Calculated properties

crystal & case & theory & remark & energy relative to AbA BaaB stacking [meV per unit cell] & interlayer spacing d (between the facing atomic planes) [Å] & dipole potential step (upper vacuum relative to lower vacuum) [mV] \\
\hline
bilayer of GaSe-type Ga2SSe (Se-Ga-Ga-S from the bottom) on H-MoTe2 with its upper layer shifted 1/6 of the cell's long diagonal from AbA AccA stacking & sites lettered from the bottom, anions in capitals, strained to a common lattice, AbA BaaB is at 1/3 & r2SCAN+rVV10 & not checked against measurements & 45.14 & 3.807 & -186.6 \\